DFT results

* bare InP(110), surface In atom (bonded to 3 P, and to O of the adsorbate; 0.2 Å below the adsorbate-free surface's top heavy atom) beside the adsorbed product of the step MeOH → OMe* + H* (MeOH dissociates at a bond to H), coverage 0.68 per nm²: r²SCAN ΔSCF on r²SCAN+rVV10 geometries (remark: its lab check passed, but had no case like this; the product may have lower forms) In 3d5/2 binding energy shift relative to the substrate peak -0.33 eV, initial-state contribution to the In 3d5/2 core-level shift relative to the substrate peak -0.67 eV, screening component of the substrate-referenced indium 3d5/2 binding-energy shift 0.34 eV
* (111)-oriented bixbyite In₂O₃ with a bare surface, surface In atom (bonded to 5 O, and to Cl of the adsorbate; 0.8 Å below the adsorbate-free surface's top heavy atom; one of 2 alike) beside reacted SiHCl3 (split into Cl2HSi (on O) and Cl (on In)), at a coverage of 0.56/nm²: HSE06 ΔSCF on r²SCAN+rVV10 geometries (remark: its lab check passed, but had no case like this; other products may be lower) In 3d5/2 binding energy shift relative to the substrate peak -0.04 eV
* pristine surface of amorphous InGaZnO₄, surface In atom (bonded to 3 O, and to N of the adsorbate; 1.0 Å below the adsorbate-free surface's top heavy atom) beside the adsorbed product of the step Hf(NMe2)3* → Hf(NMe2)2* + NMe2* (earlier: Hf(NMe2)4 dissociates at its bond to NMe2), at a coverage of 0.86/nm²: PBEsol ΔSCF on r²SCAN+rVV10 geometries (remark: its lab check passed, but had no case like this; one small patch, and a learned potential made the glass; the product may have lower forms) In 3d5/2 binding energy shift relative to the substrate peak -0.02 eV
* bare (110) face of InAs, surface In atom (bonded to 3 As, and to F of the adsorbate; 0.4 Å below the adsorbate-free surface's top heavy atom) beside the adsorbed product of the step WF6 → WF5* + F*, at a coverage of 0.64/nm²: HSE06 ΔSCF on r²SCAN+rVV10 geometries (remark: its lab check passed, but had no case like this; the product may have lower forms) In 3d5/2 binding energy shift relative to the substrate peak -0.03 eV